Task: estimate the r2SCAN+rVV10 result for a gain peak (mostly the Si-H stretch of SiH3 bonded to Si) in the infrared difference spectrum (after less before, reacting groups only, field normal to the surface, 20 cm-1 line width) of the step SiH4(g) → SiH3* + H* (at two bonded surface atoms (bare Si and bare Si)) on otherwise H-terminated Si(110) (in-plane cell area of 1.3 nm²) (remark: the product may have lower forms).
Answer: harmonic normal-mode frequency 2192 cm-1

Q: What does r2SCAN+rVV10 give for the band of the bend of NH bonded to Mo and N (mixed with the rock of NH2 bonded to N; the higher in wavenumber of 2 such; one mode per cell) at the reacting site after the step N-MoF5* + N2H4 → N-MoF4(NHNH2)* + HF (earlier: MoF6 binds at N-H and loses F as HF; one surface proton had also moved) on (0001) surface of β-Si3N4 bearing 6.0 NH2 and 6.0 NH per square nanometer (in-plane cell area of 1.5 nm²) (remark: such values missed their lab check in r2SCAN+rVV10; the product may have lower forms)?
A: The harmonic normal-mode frequency is 1479 cm-1 and the harmonic freq. (deuterated, H → D) is 1165 cm-1.

Q: What does rev-vdW-DF2 give for the band of the skeletal bend at Mo bonded to three N and O (mixed with the skeletal bend at C bonded to three C and N; Mo-N stretch of N bonded to C and Mo; the higher in wavenumber of 2 such; one mode per cell) at the reacting site after the step O-H* + Mo(NtBu)2(NMe2)2 → O-Mo(NtBu)2(NMe2)* + HNMe2 on SiO2(101) (α-cristobalite, 4.9 single silanols/nm²) (in-plane cell area of 1.6 nm²) (remark: such values missed their lab check in r2SCAN+rVV10; the product may have lower forms)?
A: The harmonic normal-mode frequency is 624 cm-1.

Q: What does r2SCAN+rVV10 give for the band of the antisymmetric Mo-O stretch of O bonded to Hf and Mo (mixed with the bend of OH bonded to two Hf; 3 modes per cell) at the reacting site after the step O-H* + MoO2Cl2 → O-MoO2Cl* + HCl on hydroxylated monoclinic HfO2(-111), with 2.3 terminal OH and 2.3 bridging OH per nm² (1.3 nm² cell) (remark: such values missed their lab check in r2SCAN+rVV10; the product may have lower forms)?
A: The harmonic vibrational frequency (intensity-weighted average) is 815 cm-1 and the harmonic freq. (deuterated, H → D) is 728 cm-1.